{"compound": "KClF6", "space_group": "R-3", "system": "+1.5% uniaxial strain along [11-20]", "method": "DFT-PBEsol", "atomic volume [Å^3/atom]": 14.8}
{"compound": "BaP₃", "space_group": "P2₁/c, no. 14", "method": "rev-vdW-DF2", "atomic volume [Å^3/atom]": 25.6}